formula & symmetry & case & functional & result \\
\hline
Ti3MoSi2C6 & C2 & (100) surface, 9.7 Å film & r2SCAN & specific surface energy 1.56 J/m^2 \\
(010) Hf1 O4 W1 surface & Cmmm & 13.9 Å thick layer & LDA & E$_{vac}$ − E$_F$ 4.16 eV \\